Simulation summary

ZrTiMoN3 (No. 44)
functional: HSE06 hybrid DFT
computed energy band gap: 0.00 eV